Calculations on LaBiO2Te (Pnma) with r2SCAN+rVV10 yield a mass per unit volume of 8.04 g cm⁻³ and a cohesive energy per atom of 5.17 eV per atom.

With r2SCAN+U, we obtain for SrMnO2 (P6_3mc, No. 186) a mass per unit volume of 4.62 g cm⁻³.

Calculations on PCl17 (R3, No. 146) with r2SCAN+D4 yield a mass per unit volume of 2.13 g cm⁻³ and an E_hull (compound itself excluded from the hull) of -9 meV/atom.

With r2SCAN+U, we obtain for Na7Fe3O10 (C2/m) a mass per unit volume of 3.71 g cm⁻³.

Calculations on Sr2PdGe2O7 (C2/c, No. 15) with DFT-r2SCAN yield a mass per unit volume of 5.19 g cm⁻³, an E_hull (compound itself excluded from the hull) of 40 meV/atom and a cohesive energy per atom of 5.10 eV per atom.

Calculations on MAX-phase Mo2GaC with DFT-r2SCAN yield a mass per unit volume of 8.58 g cm⁻³, an E_hull (compound itself excluded from the hull) of 45 meV/atom, a cohesive energy per atom of 5.55 eV per atom and a D(EF) of 0.54 per eV per atom. Experiment gives it a density of 8.79 g/cm³ (theoretical density from lattice parameters).

With DFT-PBE, we obtain for AcUC2H (Imma, No. 74) a mass per unit volume of 9.93 g cm⁻³, an E_hull (compound itself excluded from the hull) of 220 meV/atom, a cohesive energy per atom of 5.62 eV per atom and a D(EF) of 0.30 per eV per atom.

With DFT-PBE, we obtain for orthorhombic thallium monoiodide a mass per unit volume of 6.48 g cm⁻³ and a cohesive energy per atom of 2.32 eV per atom. When TlI (Cmcm) is measured, the density is 7.056 g/cm³ and the cohesive energy is 425 kJ/mol (heats of formation).

With DFT-r2SCAN, we obtain for GdTa2B6 (P6_3/mmc, No. 194) a mass per unit volume of 10.27 g cm⁻³, an E_hull (compound itself excluded from the hull) of 95 meV/atom, a cohesive energy per atom of 7.00 eV per atom and a D(EF) of 0.17 per eV per atom.

Calculations on CuB6S2 (C2/m, No. 12) (ISPIN = 1) with DFT-PBE yield a mass per unit volume of 3.28 g cm⁻³ and a cohesive energy per atom of 5.35 eV per atom.

Calculations on CsNi2As2 (I4/mmm, No. 139) with DFT-r2SCAN yield a mass per unit volume of 5.80 g cm⁻³, an E_hull (compound itself excluded from the hull) of 21 meV/atom, a cohesive energy per atom of 3.60 eV per atom and a D(EF) of 0.48 per eV per atom.

Calculations on Mg2RuB2 (Immm, No. 71) with DFT-r2SCAN yield a mass per unit volume of 4.80 g cm⁻³, an E_hull (compound itself excluded from the hull) of 41 meV/atom, a cohesive energy per atom of 4.61 eV per atom and a D(EF) of 0.08 per eV per atom.